| formula | symmetry | theory | result |
|---|---|---|---|
| LaHS | No. 194 | r²SCAN shifted to the HSE06 gap | energy at which direct absorption first reaches 1 per micrometre 3.59 eV; computed onset–gap separation (E_onset − E_gap) 0.45 eV; energy at which direct absorption first reaches 10 per micrometre 3.90 eV; direct absorption coefficient at 589 nm 0.00 per μm; ideal PCE at 0.5 μm absorber thickness (direct transitions only) 0.9 % |
| C6H12Cl2CuN4O4 | No. 14 | r²SCAN+rVV10 | copper 3d occupation number per atom 9.2; Cu 3d-band center vs. VBM (occupied states) -2.20 eV; carbon 2p occupation number per atom 2.2; C 2p-band center vs. VBM (occupied states) -6.44 eV; oxygen 2p occupation number per atom 4.7; O 2p-band center vs. VBM (occupied states) -4.56 eV |